First-principles data

| crystal | case | functional | remark | result |
|---|---|---|---|---|
| MoO₂Cl₂ on InP(100) (2×2) with P dimers each bearing a single H | intact molecule, surface coverage 0.72 nm^-2 | r2SCAN+rVV10 | not checked against measurements | adsorption energy (negative if bound) -1.12 eV |
| Rh(CH2CHCH2)(CO)2 adsorbed on Si-terminated MnP-type RhSi(011) (axes b < a < c) precovered with 7.6 Cl per nm² | 1.58 nm² cell | r2SCAN+rVV10//rev-vdW-DF2 | the same calculation in rev-vdW-DF2 missed its lab check on clean surfaces; the layer rearranges into a higher form than its reference, and a lower one may exist | adsorption energy (negative if bound) -1.47 eV; change in adsorption energy from the clean surface (positive if weaker) 1.68 eV |